Simulation summary

1. Bi₂O₂Se (space group I4/mmm): PBEsol optical absorption threshold at 10 per micron 1.676 eV, reflectance (589 nm) 40.91 %, refractive index at 589 nm 4.337, extinction coefficient at 589 nm 0.935, refractive index at 193 nm 1.133, extinction coefficient at 193 nm 1.794
2. Bi₂SeO₆ (space group Cmce), constrained to the Bi₂TeO₆ lattice: PBEsol optical absorption threshold at 10 per micron 1.441 eV, reflectance (589 nm) 24.12 %, refractive index at 589 nm 2.627, extinction coefficient at 589 nm 0.833, refractive index at 193 nm 2.763, extinction coefficient at 193 nm 1.771
3. NaLi2MoO4 (space group I-4): r²SCAN optical absorption threshold at 10 per micron 4.856 eV, reflectance (589 nm) 11.22 %, refractive index at 589 nm 1.993, extinction coefficient at 589 nm 0.147, refractive index at 193 nm 1.994, extinction coefficient at 193 nm 0.824
4. PbZrSe3 (space group Pm-3m): r2SCANh+SOC optical absorption threshold at 10 per micron 1.354 eV, reflectance (589 nm) 50.97 %, refractive index at 589 nm 3.638, extinction coefficient at 589 nm 2.858, refractive index at 193 nm 1.128, extinction coefficient at 193 nm 1.517
5. Ca₂MgMoO₆ (space group P1̄), constrained to the Sr₂MgMoO₆ lattice: HSE06 optical absorption threshold at 10 per micron 4.103 eV, reflectance (589 nm) 14.37 %, refractive index at 589 nm 2.221, extinction coefficient at 589 nm 0.000, refractive index at 193 nm 1.544, extinction coefficient at 193 nm 0.721
6. KSbN₂ (space group Fd3̄m): HSE06 optical absorption threshold at 10 per micron 3.030 eV, reflectance (589 nm) 14.47 %, refractive index at 589 nm 2.228, extinction coefficient at 589 nm 0.026, refractive index at 193 nm 1.863, extinction coefficient at 193 nm 0.810
7. NaLiHfTeO6 (space group R3): DD-PBE0 optical absorption threshold at 10 per micron 6.898 eV, reflectance (589 nm) 7.222 %, refractive index at 589 nm 1.735, extinction coefficient at 589 nm 0.000, refractive index at 193 nm 2.070, extinction coefficient at 193 nm 0.032
8. CdZnSi2O6 (space group P3m1): PBEsol optical absorption threshold at 10 per micron 2.760 eV, reflectance (589 nm) 15.77 %, refractive index at 589 nm 2.305, extinction coefficient at 589 nm 0.148, refractive index at 193 nm 2.240, extinction coefficient at 193 nm 0.576
9. Sr₃MoO₆ (space group C2/m), under 5 GPa: PBEsol optical absorption threshold at 10 per micron 2.896 eV, reflectance (589 nm) 17.46 %, refractive index at 589 nm 2.436, extinction coefficient at 589 nm 0.000, refractive index at 193 nm 2.339, extinction coefficient at 193 nm 0.248
10. Ga₇N₃Sb₂As₂ (space group P1): TASK optical absorption threshold at 10 per micron 2.028 eV, reflectance (589 nm) 33.90 %, refractive index at 589 nm 3.693, extinction coefficient at 589 nm 0.570, refractive index at 193 nm 1.949, extinction coefficient at 193 nm 2.416
11. wurtzite-stannite Cu₂ZnSiSe₄, under 0.5 GPa: HSE06 optical absorption threshold at 10 per micron 3.250 eV, reflectance (589 nm) 24.55 %, refractive index at 589 nm 2.963, extinction coefficient at 589 nm 0.057, refractive index at 193 nm 2.643, extinction coefficient at 193 nm 1.559
12. AgAlSe2 (space group P-4m2), -1.5% biaxial strain in the (001) plane: HSEsol optical absorption threshold at 10 per micron 3.523 eV, reflectance (589 nm) 19.66 %, refractive index at 589 nm 2.589, extinction coefficient at 589 nm 0.097, refractive index at 193 nm 2.604, extinction coefficient at 193 nm 1.604; vs experiment: unstrained AgAlSe2 (chalcopyrite, I-42d): refractive index 2.47